OFR2 gives orthorhombic Zn4SSeTe2 (space group Amm2) an electron effective mass m* of 0.13 mₑ.
PBEsol gives monoclinic CsRbLi3I5 (space group Cm) a mean nearest-neighbour (NN) distance of cesium for a coordination number of 7 of 3.804 Å and a mean nearest-neighbour (NN) distance of rubidium for a coordination number of 7 of 3.706 Å.
r²SCAN+rVV10 predicts that monoclinic SnPbSi2O8 (space group P2/m) has a hole eff. mass (directional harmonic avg.) of 1.467 mₑ.
SevenNet-l3i5 (machine-learned potential) predicts that CuAl2-type Ta2Ni (+2% biaxial strain in (100), no Poisson relaxation) has an energy relative to the unstrained structure of 16.28 meV per atom and an average in-plane stress (tensile positive) of 7.903 GPa.
PET-MAD-S 1.6 (machine-learned potential) gives orthorhombic Ga2BAs3 (space group Imm2) (remark: without LO-TO splitting) a highest phonon wavenumber at q = 0 (without LO–TO splitting) of 591 cm-1.
PBEsol gives rhombohedral ordered Ba0.5Sr0.5Te (space group R-3m) an energy difference ΔE with respect to the P4/mmm phase of -17.29 meV per atom.
r2SCAN predicts that Co2NiSi3P6 (space group C2) (-2.4% biaxial strain in the (010) plane) has a longest center-to-vertex distance in the Ni coordination polyhedron of 2.165 Å and a lattice strain perpendicular to the (010) planes of 3.221 %.
rSCAN gives orthorhombic Zr2CB (space group Pmma) a DOS within ~0.2 eV of E_F of 0.368 states/eV per atom.
evGW0@r²SCAN gives orthorhombic GaO (space group Immm) a calculated bandgap of 3.75 eV.
HSE06 predicts that trigonal InGeO3 (space group P-31m) has an electron effective mass m* of 0.26 mₑ.
r2SCAN predicts that A15 Cr3Pt (space group Pm-3n) has an E_form of 0.22 eV atom⁻¹.
LDA predicts that Mg3CdO4 (space group P-43m) (on the lattice of Mg3ZnO4) has a calculated minimum direct energy gap of 2.504 eV.
PBEsol gives monoclinic MgCuInS3 (space group Cm) an electron effective mass m* of 0.12 mₑ.
PBEsol predicts that tetragonal Cs2SrCdBi2 (space group P-4m2) (at the lattice parameters of Cs2SrMgBi2) (remark: without LO-TO splitting) has a highest phonon wavenumber at q = 0 (without LO–TO splitting) of 138 cm-1.
HSE06 predicts that tetragonal BaGa3Cd (space group I4mm) has an E_form of -0.40 eV atom⁻¹.
mBEEF predicts that Mn2B (space group I4/mcm) has a calculated bandgap of 0.00 eV. Experimentally, Mn2B (phase not stated) has a band gap of 0 eV (a metal, no gap).